Calculated properties

Crystal; Symmetry; System; Theory; Orientation-averaged phonon thermal conductivity at room temperature calculated with the HSE06 hybrid functional [W/(m K)]; LTC in the most thermally resistive direction at room temperature from the phonon Boltzmann equation at the HSE06 level [W/(m K)]; Ratio of κ_L along the most conductive direction to that along the least conductive at room temperature (Boltzmann transport, HSE06); avg. phonon linewidth/frequency (300 K, BTE, HSE06) [%]; Fractional contribution of the wave-like channel to κ_ph at room temperature (BTE, HSE06 force constants) [%]
Al3Ga4Ge14P7; Pmm2; temperature: 300; Boltzmann equation in the hybrid HSE06; 26.1; 19.98; 1.68; 0.48; 1.02